Formula  Symmetry  System  Method  Remark  Result
RbFeO6Cl  P312, #149  -  DFT (r2SCAN)  without LO-TO splitting  highest phonon wavenumber at q = 0 (without LO–TO splitting) 815 cm-1
V2Al3Zn3  C222, #21  -  DFT (r2SCAN)  -  calculated band gap Eg 0.00 eV
Mn2InGa  P4/mmm  on the lattice of Ti2InGa  r2SCAN+SOC  -  net magnetization 1.89 Bohr magnetons per atom
Ni5Cu  P4/mmm, #123  -  EAM (force field)  without LO-TO splitting  highest phonon wavenumber at q = 0 (without LO–TO splitting) 315 cm-1
chalcopyrite CuBS2  -  -  PET-OMAD-S (machine-learned potential)  -  B0 122 GPa
BaAgCu  P-6m2, #187  -  vdW-DF2  -  formation energy from the elements -0.43 eV atom⁻¹
KLiZnTe2  I-4m2, #119  -  DFT (r2SCAN)  -  calculated smallest valence-to-conduction band gap at the same k-point 2.108 eV
NbPdGe  P-6m2  -  PET-OMat-S (machine-learned potential)  -  formation energy from the elements -0.39 eV atom⁻¹
SbAuNiSn  P3m1, #156  -  hybrid DFT (HSE06)  -  formation energy from the elements -0.21 eV atom⁻¹
LiKSSe4  I-4, #82  -  DFT (PBEsol)  doubtful  hole conductivity effective mass (directional harmonic mean) 1.088 m0
LiYRhAs  F-43m, #216  on the lattice of LiYRhSb  r2SCAN50  -  calculated smallest valence-to-conduction band gap at the same k-point 1.675 eV
Zn4SSeTe2  I-42m  -  Stillinger-Weber (force field)  -  B0 82 GPa